DFT results

At the r²SCAN ΔSCF on r²SCAN+rVV10 geometries level, a Si atom (in Cl2Si; bonded to 2 Cl, and to 2 N of the surface) of reacted SiCl4 (split into Cl2Si (on N) and 2 × Cl (on Si)) on bare β-Si3N4(10-10) (coverage 0.76 per nm²) (remark: not checked against measurements; other products may be lower) shows a XPS chemical shift of Si 2p3/2 vs. Si bonded to 4 Cl in SiCl4(g) of -1.68 eV, an initial-state Si 2p3/2 chemical shift referenced to Si bonded to 4 Cl atoms in the free SiCl4 molecule of -0.43 eV and a Si 2p3/2 core-level shift minus its initial-state part, relative to Si bonded to 4 Cl in gas-phase SiCl4 of -1.25 eV.
At the PBEsol ΔSCF on r²SCAN+rVV10 geometries level, a Si atom (in Cl4Si2; bonded to 3 Cl and Si) of the adsorbed product of the step O-H* + O-Si(SiCl3)Cl2* → (O)2Si(SiCl3)Cl* + HCl (earlier: Si2Cl6 binds at O-H and loses Cl as HCl; SiCl3 = trichlorosilyl) on hydroxylated α-Al2O3(0001) surface with 15.3 bridging OH groups per nm² (areal coverage of 0.73 per square nanometer) (remark: not checked against measurements; the product may have lower forms) shows a Si 2p3/2 core-level shift (CLS) from the line of Si with bonds to 3 Cl and to Si in gas-phase Si2Cl6 of -2.15 eV.
At the r²SCAN ΔSCF on r²SCAN+rVV10 geometries level, a Si atom (in SiH2; bonded to 2 H, and to 2 O of the surface) of reacted SiH2Cl2 (split into SiH2 (on O) and 2 × Cl (on Ga)) on bare (010) β-Ga2O3 (areal coverage of 0.73 per square nanometer) (remark: not checked against measurements; the surface is metastable, as it has a lower form; other products may be lower) shows a ΔBE(Si 2p3/2) vs. Si bonded to 2 H and 2 Cl in SiH2Cl2(g) of -0.90 eV, a ΔE_B(Si 2p3/2), initial-state part (vs. Si bound to 2 H and 2 Cl in gas-phase SiH2Cl2) of 0.24 eV and an electronic relaxation component of the Si 2p3/2 core-electron binding energy (CEBE) shift from Si coordinated by 2 H and 2 Cl in gas-phase SiH2Cl2 of -1.14 eV.
According to RPBE ΔSCF on r²SCAN+rVV10 geometries, a Si atom (bonded to 4 Br, and to O of the surface) of intact adsorbed SiBr4 on Ru(0001), with a quarter layer of O in hcp hollows (2×2) (coverage 0.99 per nm²) (remark: not checked against measurements; at best metastable, as a reacted form is lower) has a XPS chemical shift of Si 2p3/2 vs. Si bonded to 4 Br in SiBr4(g) (adsorbate-free surface work function added) of -2.33 eV.
At the HSE06 ΔSCF on r²SCAN+rVV10 geometries level, a Si atom (bonded to 2 H and 2 N, and to O of the surface) of intact adsorbed SiH2(NHtBu)2 on clean (-111) face of ZrO2 in the monoclinic phase (areal coverage of 0.75 per square nanometer) (remark: not checked against measurements) shows a core-level Si 2p3/2 binding-energy shift (relative to Si bonded to 2 H and 2 N in gaseous SiH2(NHtBu)2) of 0.34 eV.
At the HSE06 ΔSCF on r²SCAN+rVV10 geometries level, a Si atom (bonded to 2 N and 2 C) of intact adsorbed SiMe2(NMe2)2 on clean Cu2O(111) (areal coverage of 0.81 per square nanometer) (remark: not checked against measurements; another termination may be more stable; the surface is metastable, as it has a lower form) shows a ΔBE(Si 2p3/2) relative to Si bound to 2 N and 2 C in BDMADMS vapor of 0.72 eV.
At the PBEsol ΔSCF on r²SCAN+rVV10 geometries level, a Si atom (in H2ISi; bonded to 2 H and I, and to Cl of the surface) of reacted SiH2I2 (split into ClH2ISi (with Cl from the slab, with no bond to the surface) and I (on Ge)) on Si0.5Ge0.5(100)-(2×1), with one Cl on each dimer atom (coverage 0.82 per nm²) (remark: not checked against measurements; one random arrangement of the alloy; other products may be lower) shows a ΔBE(Si 2p3/2) vs. Si bonded to 2 H and 2 I in SiH2I2(g) of -0.80 eV.
According to r²SCAN ΔSCF on r²SCAN+rVV10 geometries, a Si atom (in Cl3Si; bonded to 3 Cl, and to Pt of the surface) of the adsorbed product of the step SiCl4 → SiCl3* + Cl* on pristine Pt(111) (areal coverage of 0.94 per square nanometer) (remark: not checked against measurements; the program warned about the relaxation's electronic state; the product may have lower forms) has a XPS chemical shift of Si 2p3/2 vs. Si bonded to 4 Cl in SiCl4(g) (adsorbate-free surface work function added) of -3.00 eV, an initial-state Si 2p3/2 binding energy shift (vs. Si bound to 4 Cl in gaseous SiCl4, work function of the adsorbate-free surface added) of -0.46 eV and a final-state (FS) term of the Si 2p3/2 CLS (ref. Si bound to 4 Cl in SiCl4 gas, adsorbate-free surface WF added) of -2.54 eV.
At the r²SCAN ΔSCF on r²SCAN+rVV10 geometries level, a Si atom (bonded to 3 H and N, and to 2 Cu of the surface) of intact adsorbed SiH3(NMe2) on pristine Cu(111) (areal coverage of 1.14 per square nanometer) (remark: not checked against measurements) shows a core-level Si 2p3/2 binding-energy shift (relative to Si bonded to 3 H and N in gaseous SiH3(NMe2), after adding the adsorbate-free surface's work function) of -1.27 eV, an initial-state part of the Si 2p3/2 shift (relative to Si bonded to 3 H and N in gaseous SiH3(NMe2), after adding the adsorbate-free surface's work function) of 1.99 eV and a final-state (screening) part of the Si 2p3/2 shift (relative to Si bonded to 3 H and N in gaseous SiH3(NMe2), after adding the adsorbate-free surface's work function) of -3.26 eV.
At the HSE06 ΔSCF on r²SCAN+rVV10 geometries level, a Si atom (in C3H9Si; bonded to 3 C, and to O of the surface) of reacted SiMe3Cl (split into C3H10OSi (with OH from the slab, with no bond to the surface) and Cl (on Zn)) on hydroxylated wurtzite ZnO(10-10) with 3.0 on-top OH, 3.0 μ-OH and 3.0 H2O per square nanometre (areal coverage of 0.75 per square nanometer) (remark: not checked against measurements; other products may be lower) shows a core-level shift (CLS) of Si 2p3/2 relative to the Si atom with 3 C and one Cl as nearest neighbors in the free Me3SiCl molecule of -1.16 eV.
At the HSE06 ΔSCF on r²SCAN+rVV10 geometries level, a Si atom (in Cl5Si2; bonded to 3 Cl and Si) of the adsorbed product of the step S-H* + Si2Cl6 → S-Si(SiCl3)Cl2* + HCl (SiCl3 = trichlorosilyl) on zinc-blende ZnS(110), with one H2S for each top Zn, a third of them split into SH and H (coverage 0.82 per nm²) (remark: not checked against measurements; the surface is metastable, as it has a lower form; the product may have lower forms) shows a Si 2p3/2 core-level shift (CLS) from the line of Si with bonds to 3 Cl and to Si in gas-phase Si2Cl6 of -1.44 eV.
At the r²SCAN ΔSCF on r²SCAN+rVV10 geometries level, a Si atom (bonded to 3 C and N) of intact adsorbed SiMe3(NMe2) on bare 4H-SiC(11-20) (areal coverage of 0.93 per square nanometer) (remark: not checked against measurements; at best metastable, as a reacted form is lower) shows an E_B(Si 2p3/2) − E_B(Si 2p3/2, Si bonded to N and 3 C in SiMe3(NMe2) gas) of 0.93 eV, a Si 2p3/2 CLS, initial-state component, relative to Si bonded to N and 3 C in Me3SiNMe2(g) of 2.26 eV and a screening-induced part of the Si 2p3/2 core-level shift relative to the Si bonded to N and 3 C in free Me3SiNMe2 molecules of -1.33 eV.
At the HSE06 ΔSCF on r²SCAN+rVV10 geometries level, a Si atom (bonded to 2 F, and to O of the surface) of intact adsorbed SiF2 on α-quartz SiO2(0001) with a geminal silanol density of 9.7 nm⁻² (areal coverage of 0.70 per square nanometer) (remark: not checked against measurements) shows a XPS chemical shift of Si 2p3/2 vs. Si bonded to 2 F in SiF2(g) of -2.18 eV.
At the PBEsol ΔSCF on r²SCAN+rVV10 geometries level, a Si atom (bonded to H and 3 N, and to N of the surface) of intact adsorbed SiH(NMe2)3 on distorted cubic TaN(100) without adsorbates (areal coverage of 0.65 per square nanometer) (remark: not checked against measurements; the thin slab distorts; the surface is metastable, as it has a lower form; the slab is probably too thin, so it may be 0.4 eV off) shows a core-level Si 2p3/2 binding-energy shift (relative to Si bonded to H and 3 N in gaseous SiH(NMe2)3, after adding the adsorbate-free surface's work function) of -0.84 eV.
According to r²SCAN ΔSCF on r²SCAN+rVV10 geometries, a Si atom (in SiH2; bonded to 2 H, and to O and Si of the surface) of reacted SiH2 (turned into H3OSi (with OH from the slab, on Si)) on dimerized Si(100) (2×1) fully covered by OH/H pairs, one per dimer, with the OH groups in line along one side of the row (areal coverage of 0.85 per square nanometer) (remark: not checked against measurements; the surface is metastable, as it has a lower form; other products may be lower) has a XPS chemical shift of Si 2p3/2 vs. Si bonded to 2 H in SiH2(g) of -3.27 eV, an initial-state Si 2p3/2 chemical shift referenced to Si bonded to 2 H atoms in the free SiH2 molecule of -0.50 eV and a Si 2p3/2 core-level shift minus its initial-state part, relative to Si bonded to 2 H in gas-phase SiH2 of -2.77 eV.
At the r²SCAN ΔSCF on r²SCAN+rVV10 geometries level, a Si atom (bonded to 3 I, and to O of the surface) of intact adsorbed SiI4 on hydroxylated monoclinic HfO2(-111), with 2.3 terminal OH and 2.3 bridging OH per nm² (coverage 0.76 per nm²) (remark: not checked against measurements; partly dissociated, with a bond stretched by over 18%; at best metastable, as a reacted form is lower) shows a XPS chemical shift of Si 2p3/2 vs. Si bonded to 4 I in SiI4(g) of -1.00 eV, an initial-state Si 2p3/2 chemical shift referenced to Si bonded to 4 I atoms in the free SiI4 molecule of -0.10 eV and a Si 2p3/2 core-level shift minus its initial-state part, relative to Si bonded to 4 I in gas-phase SiI4 of -0.90 eV.
According to PBEsol ΔSCF on r²SCAN+rVV10 geometries, a Si atom (in C4H13N2Si; bonded to H and 2 N, and to O of the surface) of the adsorbed product of the step O-H* + SiH(NMe2)3 → O-SiH(NMe2)2* + HNMe2 on dimerized Ge(100) (2×1) fully covered by OH/H pairs, one per dimer, with the OH groups in line along one side of the row (areal coverage of 0.78 per square nanometer) (remark: not checked against measurements; the product may have lower forms) has a Si 2p3/2 core-level shift relative to Si bonded to H and 3 N in gas-phase SiH(NMe2)3 of -0.47 eV.